Simulation summary

Task: estimate the optB86b-vdW result for hexagonal LaZnSi (lanthanum zinc silicide) (space group No. 194).
Answer: theoretical electronic band gap 0.00 eV

Q: What does DD-RSH-CAM give for trigonal ordered Cd0.2Zn0.8Te (space group No. 156) (+2% biaxial strain in the (0001) plane)?
A: The theoretical minimum direct energy gap is 2.166 eV.